Simulation summary

CoCuNb (No. 74) / SevenNet-0 (machine-learned potential) / volume: 13.2 Å³/atom
S₃W (No. 129), at a pressure of 6 GPa / PBE+D3(BJ) / change in volume: -16.38 %
Al₂NiRh (No. 123) / DFT-PBE / volume: 12.9 Å³/atom
ClCsO₃ (No. 11) / DFT-PBEsol / density: 3.257 g/cm³ / mean distance to the nearest neighbour: 1.823 Å / lattice constant a: 5.175 Å / lattice constant b: 5.971 Å / β of the conventional cell: 108.5 ° / mean distance from the Cs site to its 9 nearest neighbours: 3.203 Å [expt.: ClCsO3 (hexagonal, R3m): density = 3.57 g/cm³ (298 K)]